Simulation summary

h-BN (P6_3/mmc, no. 194), N_B center, at the measured lattice, charge +1, spin 1/2, about D3h symmetry, nucleus: B with 3 N at 1.44 to 1.45 Å, 4.41 Å from the atom with the most spin, mean of 6 alike by HSE06 hybrid DFT (remark: in a test radical the isotropic part was over 25% off the all-electron value) => principal ¹¹B hyperfine value (smallest in size) -0.22 MHz, principal ¹¹B hyperfine value (middle in size) -0.23 MHz, principal ¹¹B hyperfine value (largest in size) 0.54 MHz, core-polarization part of the isotropic ¹¹B hyperfine coupling -0.03 MHz